Simulation summary

At the MACE-MPA-0 (machine-learned potential) level, MoCr2Ge (Ama2) shows a G_VRH of 109.7 GPa, an E_Hill of 280.1 GPa, a Poisson's ratio (Voigt–Reuss–Hill average) of 0.276, a polycrystalline longitudinal sound velocity of 6.456 km s⁻¹, an aggregate shear-wave velocity VS of 3.589 km s⁻¹ and a Debye temperature from elastic constants of 502.5 K.
At the PET-OMat-S+D3(BJ) (machine-learned potential) level, tetragonal MgCaRb2As2 (P-4m2) shows a G_VRH of 15.10 GPa, an E_Hill of 37.87 GPa, a stiffness matrix element C11 of 54.55 GPa, a stiffness matrix element C12 of 11.14 GPa, a stiffness matrix element C13 of 14.60 GPa and a stiffness matrix element C33 of 41.91 GPa.
Experiment gives Ge (Fd-3m) a shear modulus of 52 GPa (300 K, sqrt(C44(C11-C12)/2) from single-crystal constants) and a Young's modulus of 133 GPa (single crystal, 298 K, whisker, along its axis). According to SevenNet-0 (machine-learned potential), ST12 germanium has a G_VRH of 9.18 GPa, an E_Hill of 25.57 GPa, a stiffness matrix element C11 of 63.49 GPa, a stiffness matrix element C12 of 44.80 GPa, a stiffness matrix element C13 of 31.82 GPa and a stiffness matrix element C33 of 38.07 GPa.
At the MACE-MPA-0 (machine-learned potential) level, orthorhombic PdPt4Fe5 (Pmmm) shows a G_VRH of 84.64 GPa, an E_Hill of 222.3 GPa, a Poisson's ratio (Voigt–Reuss–Hill average) of 0.313, a polycrystalline longitudinal sound velocity of 4.757 km s⁻¹, an aggregate shear-wave velocity VS of 2.481 km s⁻¹ and a Debye temperature from elastic constants of 342.2 K.
At the PBEsol level, HgZnSSe (P63mc) shows a G_VRH of 20.91 GPa, an E_Hill of 56.41 GPa, a stiffness matrix element C11 of 89.27 GPa, a stiffness matrix element C12 of 50.80 GPa and a stiffness matrix element C13 of 42.87 GPa.
At the SevenNet-0 (machine-learned potential) level, cubic SnV6Sb (Pm-3) shows a G_VRH of 46.48 GPa, an E_Hill of 126.5 GPa, a stiffness matrix element C11 of 209.5 GPa, a stiffness matrix element C12 of 121.7 GPa, a stiffness matrix element C44 of 48.27 GPa and a Poisson's ratio (Voigt–Reuss–Hill average) of 0.360.
According to MACE-MPA-0 (machine-learned potential), rhombohedral Zn4Hg3S5Se2 (R3m) has a G_VRH of 18.49 GPa, an E_Hill of 49.71 GPa, a stiffness matrix element C11 of 74.88 GPa, a stiffness matrix element C12 of 38.77 GPa, a stiffness matrix element C13 of 36.93 GPa and a stiffness matrix element C33 of 108.9 GPa.
At the PET-OMat-S (machine-learned potential) level, monoclinic Al7P2As3Sb2 (Cm) shows a G_VRH of 37.57 GPa, an E_Hill of 94.28 GPa, a Poisson's ratio (Voigt–Reuss–Hill average) of 0.255, a HV (empirical estimate) of 5.673 GPa, a polycrystalline longitudinal sound velocity of 5.718 km s⁻¹ and an aggregate shear-wave velocity VS of 3.281 km s⁻¹.
At the PET-MAD-S 1.6 (machine-learned potential) level, Ti6Ge2Ta (P-62m) shows a G_VRH of 54.61 GPa, an E_Hill of 142.1 GPa, a stiffness matrix element C11 of 202.9 GPa, a stiffness matrix element C12 of 90.77 GPa, a stiffness matrix element C13 of 93.88 GPa and a stiffness matrix element C33 of 132.8 GPa.
According to PET-OMAD-S (machine-learned potential), La2RhPt3Ge4 (P-4m2) has a G_VRH of 33.93 GPa, an E_Hill of 93.85 GPa, a stiffness matrix element C11 of 170.3 GPa, a stiffness matrix element C12 of 100.7 GPa, a stiffness matrix element C13 of 121.3 GPa and a stiffness matrix element C33 of 183.0 GPa.
According to PET-MAD-S 1.6 (machine-learned potential), monoclinic W8Ta2Ti (C2/m) has a G_VRH of 97.89 GPa, an E_Hill of 253.7 GPa, a Poisson's ratio (Voigt–Reuss–Hill average) of 0.296, a polycrystalline longitudinal sound velocity of 4.402 km s⁻¹, an aggregate shear-wave velocity VS of 2.370 km s⁻¹ and a Debye temperature from elastic constants of 310.8 K.
According to SevenNet-l3i5 (machine-learned potential), orthorhombic ZrGa2O5 (Cmcm) has a G_VRH of 51.13 GPa, an E_Hill of 136.2 GPa, a Poisson's ratio (Voigt–Reuss–Hill average) of 0.332, a polycrystalline longitudinal sound velocity of 6.308 km s⁻¹, an aggregate shear-wave velocity VS of 3.165 km s⁻¹ and a Debye temperature from elastic constants of 453.8 K.
At the PET-OMat-S (machine-learned potential) level, Co5Ru4 (I4/mmm) shows a G_VRH of 133.0 GPa, an E_Hill of 319.9 GPa, a stiffness matrix element C11 of 416.0 GPa, a stiffness matrix element C12 of 23.85 GPa, a stiffness matrix element C13 of 116.0 GPa and a stiffness matrix element C33 of 276.1 GPa.
At the PET-OMAD-S (machine-learned potential) level, Ti2NbMo5 (P4/mmm) shows a G_VRH of 45.97 GPa, an E_Hill of 127.9 GPa, a highest Γ-point phonon frequency of the simulation cell of 289.1 cm⁻¹, a ΔE relative to the I4/mmm configuration of 0.895 meV/atom, a Poisson's ratio (Voigt–Reuss–Hill average) of 0.391 and a polycrystalline longitudinal sound velocity of 5.359 km s⁻¹.
At the PET-OMat-S+D3(BJ) (machine-learned potential) level, monoclinic VMgI4 (P2/m) shows a G_VRH of 11.38 GPa, an E_Hill of 29.13 GPa and a Poisson's ratio (Voigt–Reuss–Hill average) of 0.280.
According to PET-OMat-S (machine-learned potential), tetragonal Ni2PtCo5 (I4/mmm) has a G_VRH of 95.84 GPa, an E_Hill of 237.0 GPa, a stiffness matrix element C11 of 229.9 GPa, a stiffness matrix element C12 of 124.0 GPa, a stiffness matrix element C13 of 106.5 GPa and a stiffness matrix element C33 of 218.4 GPa.